Calculated properties

| formula | symmetry | case | functional | average surface energy of the two slab faces [J/m2] | energy of filled surface states above the top of the valence band [eV] | depth of empty surface states below the conduction band minimum [eV] | isotropic part of the mean tensile surface stress [N/m] |
|---|---|---|---|---|---|---|---|
| Ca2Ge7O16 | P-4b2 | (201) surface, O termination above Ge and, on the other side, O termination above GeO, O, O and GeO | r2SCAN | 1.01 | 0.57 | 0.28 | 1.3 |